Simulation summary

At the RPBE on r2SCAN+rVV10 geometries level, one W atom on free-standing pristine monolayer 1H-MoS2, at 6% biaxial tension (remark: the same calculation in r2SCAN+rVV10 missed its lab check) shows an E$_b$ at the lowest-energy site, relative to the free atom (positive = bound) of 4.85 eV and a saddle-point energy for passing through, measured from the free-atom limit of -2.44 eV.